zinc blende AlN with Ca on 12.5% of the cation sites and Sn on 12.5% of the cation sites, stress-free, one quasi-random Al36Ca6Sn6N48 cell by DFT-LDA (remark: not checked against measurements) => energy relative to the wurtzite phase 35.8 meV per formula unit